DFT results

Compound & Symmetry & Method & Result \\
\hline
CsMo3I3Cl4 & P-31c & r²SCAN+U+rVV10 & quadrupole coupling size (I) 540 MHz; highest NQR line (I) 161 MHz \\
C3H7ClFN & P21/c & r²SCAN+rVV10 & quadrupole coupling size (Cl) 6.92 MHz; highest NQR line (Cl) 3.52 MHz; field gradient Vzz (F) 27.9 ×10²¹ V/m²; field gradient's asymmetry (F) 0.03 \\
K4UTa3O12 & Im-3m & r²SCAN+U & quadrupole coupling size (Ta) 1681 MHz; highest NQR line (Ta) 360 MHz \\
Au3GaBi2 & Imm2 & DFT-r2SCAN & quadrupole coupling size (Bi) 145 MHz; highest NQR line (Bi) 24.2 MHz \\
KCuPuSe3 & Cmcm & r²SCAN+rVV10 & quadrupole coupling size (Cu) 1.49 MHz; highest NQR line (Cu) 0.859 MHz \\
Ba2Pt4InAs3 & P-4m2 & DFT-r2SCAN & quadrupole coupling size (In) 98.8 MHz; highest NQR line (In) 16.5 MHz \\
CsRb2TlBi2 & Ibam & r²SCAN+rVV10 & quadrupole coupling size (Bi) 719 MHz; highest NQR line (Bi) 119 MHz \\
Zr5GeBi2 & Pbam & DFT-r2SCAN & quadrupole coupling size (Bi) 116 MHz; highest NQR line (Bi) 19.2 MHz \\